Crystal	Symmetry	Case	Method	Result
Hf₂ZrCr₂N₅	R3̄m	-	r²SCAN	density of electronic states g(E) within roughly 0.4 eV on either side of the Fermi level 0.274 states/eV per atom; DOS spin polarization near E_F 1.44 %; maximum atom-resolved spin moment 2.566 μ_B
K2VFCl4	P4/mmm	neutral V vacancy, 32-atom cell	SOGGA	density of electronic states g(E) within roughly 0.4 eV on either side of the Fermi level 0.460 states/eV per atom; DOS spin polarization near E_F 65.31 %; net μ_spin per cell 3.022 μ_B; maximum atom-resolved spin moment 1.033 μ_B
TaNb₄VN₆	R3	neutral Nb monovacancy (site 2 of 2), 48 atoms/cell	GGA-PBEsol	density of electronic states g(E) within roughly 0.4 eV on either side of the Fermi level 0.303 states/eV per atom
FeCo₅Ga₆	C2/m	Cd on the Ga site (next to 6 Co and 2 Fe), substitution level 1/12	HISS	density of electronic states g(E) within roughly 0.4 eV on either side of the Fermi level 0.165 states/eV per atom
Ti₈C₃N₅	P1̄	neutral N monovacancy (site 1 of 3), 32 atoms/cell	r2SCAN+rVV10	density of electronic states g(E) within roughly 0.4 eV on either side of the Fermi level 0.330 states/eV per atom
Co₂NiAl₃	Cmmm	-	vdW-DF2	density of electronic states g(E) within roughly 0.4 eV on either side of the Fermi level 0.490 states/eV per atom; DOS spin polarization near E_F 13.99 %; maximum atom-resolved spin moment 0.445 μ_B
Cr₃CN	Cmcm	P on the N site, substitution level 1/6	HSE	density of electronic states g(E) within roughly 0.4 eV on either side of the Fermi level 0.504 states/eV per atom
pentamolybdenum trisilicide	C2/c	Zr on the Mo site (6-fold site), substitution level 1/20	GGA-PBEsol	density of electronic states g(E) within roughly 0.4 eV on either side of the Fermi level 0.632 states/eV per atom
TiPd₆Bi	P4/mmm	-	HSE	density of electronic states g(E) within roughly 0.4 eV on either side of the Fermi level 0.385 states/eV per atom
Nb6WCN6	Cm	O substituting for N (site 3 of 6), 1 in 12	r²SCAN	density of electronic states g(E) within roughly 0.4 eV on either side of the Fermi level 0.090 states/eV per atom
Ca₂Au₃InGa₄	P4̄m2	Cd on the Ga site (site 1 of 3), with 25% cadmium	HSE	density of electronic states g(E) within roughly 0.4 eV on either side of the Fermi level 0.357 states/eV per atom
Ni₃CuAl₆	P3m1	-	r²SCAN	density of electronic states g(E) within roughly 0.4 eV on either side of the Fermi level 0.216 states/eV per atom